First-principles data

## (111) facet of In₂O₃ in the bixbyite structure, hydroxylated to 3.4 bridging OH per nm², surface In atom (bonded to 5 O, and to S of the adsorbate; 1.4 Å below the adsorbate-free surface's top heavy atom; one of 2 alike) beside the adsorbed product of the step OH* + H2S → SH* + H2O, coverage 0.56 per nm²
r²SCAN ΔSCF on r²SCAN+rVV10 geometries results
remark: its lab check passed, but had no case like this; its calibration, in a metal, may not carry over; the product may have lower forms
core-level In 3d5/2 binding energy (from the vacuum level of the adsorbate-free surface, calibrated to one measured line): 448.45 eV